Simulation summary

r²SCAN+rVV10 gives Lu3Cu2AgO6 [C2/m] a ΔH_mix relative to LuCuO2 (R-3m) and LuAgO2 (R-3m) of 15.16 meV atom⁻¹.